DFT results

Compound, Space group, Case, Theory, Typical nearest-neighbour Sc–Sc separation [Å], Typical nearest-neighbor distance from Sc to Al [Å], Typical nearest-neighbour Al–Al separation [Å]
Al₂Sc, "Fd3̄m, cubic", "disorder due to antisite defects, degree of long-range order η = 0.76, 1 for perfect order, 0 for a random alloy", PBEsol, 3.20, 3.03, 2.64